Hf2Zr2TaS10 (space group P-3m1, #164), neutral V_S (site 1 of 5), 45-atom cell
functional: HSEsol
N(E) within ~0.4 eV of E_F: 0.277 states/eV per atom

ordered TiTa0.5Nb0.5C (space group P3m1, #156), Hf_Ta (site 1 of 2), 12.5% Hf
functional: DFT (r2SCAN)
N(E) within ~0.4 eV of E_F: 0.690 states/eV per atom

IrCo4Al5(010) surface (space group Cmmm, #65), 10.1 Å film
functional: PET-OMat-S (machine-learned potential)
surface energy γ: 2.11 J/m2

Ta2VFe (space group Fm-3m), (110) surface, 6.5 Å film
functional: DFT (r2SCAN)
N(E) within ~0.2 eV of E_F: 1.177 states/eV per atom

Ni5Cu7 (space group P3m1, #156), Pd_Cu (site 1 of 7), 4.76% Pd
functional: DFT-PBEsol
unit-cell parameter a: 2.491 Å
c: 24.57 Å
average bond length at the dopant site (12 nearest neighbors): 2.523 Å
change in average atomic volume: 1.094 %

MgZnGaAl2 (space group I4mm, #107), Hg_Al, 1 in 10
functional: SevenNet-0 (machine-learned potential)
substitutional energy: 0.34 eV

Ta5Mo3 (space group P4/mmm), (110) surface, 9.1 Å film
functional: hybrid DFT (HSE06)
N(E) within ~0.2 eV of E_F: 0.573 states/eV per atom

Cd6SSe2Te3 (space group P-4m2, #115), neutral Cd_Te (site 1 of 2), 24-atom cell
functional: AM05
net spin magnetisation per cell: 0.004 Bohr magnetons
maximum local spin moment: 0.000 Bohr magnetons